Calculated properties

1. a-SiO₂ with a surface fluorine concentration of 4.1 at./nm², etch step (*O)SiF3 + NF3(g) → *ONF2 + SiF4(g) (NF3 breaking the last Si-O back bond; once the site has reacted with 1 HF), at the Si that starts bonded to F at 1.56, F at 1.57, F at 1.57 and O at 1.61 Å, whose 1.61 Å bond breaks, 1.45 nm² cell: RPBE//r2SCAN+rVV10 (remark: not checked against measurements; one patch of a glass that a learned potential made; one site of one small amorphous model; the surface is metastable, as it has a lower form) reactant adsorption energy (negative if bound) 0.12 eV, ΔE (separated reactants → separated products) -0.37 eV, reaction energy E_rxn (separated reactants to separated products, best of the sites sampled) -0.51 eV, adsorbed product complex energy with respect to the isolated reactants 0.05 eV
2. perovskite SrZrO3 with 1 Sc for Zr and 1 Nb for Zr in 8 formula units, lowest arrangement found, stress-free, space group P-1, pseudocubic axes a ≤ b ≤ c: GGA-PBEsol (remark: not checked against measurements) unit cell parameter a 4.067 Å, lattice parameter b 4.073 Å, lattice constant c 4.075 Å, volume per formula unit 67.49 Å^3, mean octahedron–anion–octahedron bond angle 156.1 °, max. cell-angle deviation from 90° 0.5 °
3. the reaction CH3C(O)CHC(CH2)O* → CH3CCHC(CH2)O* + O* on Al/Cu-terminated θ-CuAl2(101): harmonic transition-state theory on rev-vdW-DF2 (remark: this method missed its lab check on barriers) log₁₀ of the forward rate constant kf (s⁻¹) at 200 °C 6.8, log₁₀ of the forward rate constant kf (s⁻¹) at 300 °C 7.8, log₁₀ of the forward rate constant kf (s⁻¹) at 400 °C 8.5, lg(k_rev/s⁻¹) at 300 °C, site-normalised, unit coverages -0.3
4. o-HfO₂ [#29], Al–H defect pair (Al_Hf–Hᵢ), charge +1, spin 1/2, about C1 symmetry, nucleus: O with 1 H at 0.98 Å, 1 Al at 1.94 Å and 2 Hf at 2.37 to 2.57 Å, 2.73 Å from the atom with the most spin: HSE (remark: a lower, rearranged state exists; the electron may be partly the host's own) ¹⁷O principal hyperfine coupling constant (smallest in magnitude) -2.86 MHz, ¹⁷O HFC principal value Aii (second largest in magnitude) -2.94 MHz, ¹⁷O principal hyperfine coupling constant (largest in magnitude) -14.8 MHz, core contribution to the ¹⁷O Fermi contact term 3.02 MHz
5. amorphous In-Ga-Zn oxide (In:Ga:Zn = 1:3:2), Ga atom (neighbours O at 1.84, 1.88, 2.05 and 2.08 Å; H at 1.63 Å; nearest metal Zn at 2.89 Å; 1.63 Å from the defect) at an O vacancy holding two H (charge 0; as two H on metals; the missing O was bonded to 2 Ga and 2 Zn; nearest metals Zn at 1.9 Å, Ga at 2.0 Å, Ga at 2.1 Å, Zn at 2.4 Å and Zn at 3.4 Å): r2SCAN ΔSCF (remark: not checked against measurements; a learned potential made the glass) EB(Ga 2p) − ⟨EB(Ga 2p, defect-free film)⟩ -0.10 eV
6. a-Al₂O₃ with a surface fluorine concentration of 7.2 at./nm², etch step *AlF + *O + HF(g) + H2O(g) → *AlF-F + *O-H + H2O(g) (HF splitting its H-F bond over AlF and O, with H2O as the proton's relay), at a site with one Al that starts bonded to F at 1.78, O at 1.80, O at 1.88, O at 1.88 and O at 1.88 Å, 1.11 nm² cell: r2SCAN+rVV10 (remark: one patch of a glass that a learned potential made; one site of one small amorphous model; the surface is metastable, as it has a lower form) HOMO level of the slab before the etch step (E_vac = 0) -8.39 eV, energy of the lowest unoccupied state of the initial slab, referenced to vacuum -3.91 eV
7. the gas-phase protolysis Sn(CH3O)3(CH3) + CH3OH → Sn(CH3O)4 + CH4: ωB97X-D3(BJ) activation entropy at 298 K and 1 bar relative to the separated reactants on the singlet surface -163.1 J/(mol K), ΔZPVE from the separated reactants to the singlet TS -7.5 kJ/mol
8. strontium and tantalum co-doped tetragonal-phase ZrO₂ (P42/nmc), at 6.25% and 12.5% of cation sites, respectively, stress-free, one quasi-random Zr26Ta4Sr2O64 cell: GGA-PBEsol (remark: not checked against measurements; the tetragonal cell is distorted, and is tetragonal only on average) computed bandgap energy (counting any defect levels) 3.8 eV
9. otherwise H-covered AlN(0001), reaction Ga(C2H5)3(g) + NH2* → NH(Ga(C2H5)2)* + C2H6(g) (exchange with a surface group; the two bonds swap partners) at a surface Al atom, H on three top atoms in four, a neighbouring Al bears H, 1.00 nm² cell: RPBE//r2SCAN+rVV10 (remark: not checked against measurements; a higher saddle may lie on the way; a lower path may exist; the saddle covers only a later part of the step; the saddle may be that of another motion; the surface rearranged as it relaxed) activation energy referenced to an intermediate 1.25 eV, TS energy vs. separated reactants 0.29 eV, overall kinetic barrier for reaction and desorption (largest cumulative climb between any state and a later one) 1.25 eV
10. amorphous In-Ga-Zn-O (In:Ga:Zn = 3:1:1), O atom (bonded to 2 In and 1 Ga; to 3 In and 1 Ga without the defect; 3.41 Å from the defect) at an O vacancy holding one H (charge -1; as H on metal; the missing O was bonded to 4 In; nearest metals In at 2.2 Å, In at 2.3 Å, In at 2.5 Å, In at 2.6 Å and Ga at 3.5 Å): HSE06 on r2SCAN geometries (remark: such values missed their lab check; a learned potential made the glass; it may ionize in a larger cell; metals trap two of the electrons, and in HSE06 such forms are almost never as stable as charge +1) nuclear quadrupole coupling constant C_Q of ¹⁷O 3.46 MHz
11. gaseous IrFCl2, name: dichlorofluoroiridium: G0W0@ωB97X-D3(BJ)//ωB97X-D3(BJ) (remark: not checked against measurements) vertical ionization energy from occupied level 25 (counted from the HOMO, degenerate levels as one) 36.3 eV
12. fluorinated w-ZnO(101̄0), 11.9 F nm⁻², surface Zn atom (bonded to O and 2 F, and to N of the adsorbate; 0.2 Å below the adsorbate-free surface's top heavy atom) beside intact adsorbed pyridine, coverage 0.75 per nm²: HSE06 ΔSCF on r2SCAN+rVV10 geometries (remark: its lab check passed, but had no case like this; the surface is metastable, as it has a lower form; a bond of the surface opens) Zn 2p3/2 binding energy shift relative to the substrate peak 0.42 eV